Simulation summary

PBEsol run on Sr2CoB2O6 (#12), under biaxial strain of -1.5% in the (001) plane finished: magnetic moment per atom = 0.27 μB/atom
HSE06 run on Mn2Fe3Co2Ni3 (#123) (remark: doubtful: it includes the strain energy of another functional's geometry) finished: formation enthalpy = 0.12 eV atom⁻¹
HSE06 run on HfO2 (#29) finished: lattice parameter along the a axis = 5.245 Å, unit-cell edge length b = 5.034 Å, c-axis lattice parameter = 5.061 Å, density ρ = 10.46 g/cm^3, mean distance to the closest neighbouring atom = 2.062 Å, minimum distance from O to its nearest neighbors = 2.035 Å; vs experiment: HfO2 (phase not stated): density 10 g/cm³
PBEsol run on rh-In2O3, +0.75% [0001]/[1-100] shear strain (remark: doubtful) finished: mh* (harmonic average over directions) = 1.604 m_0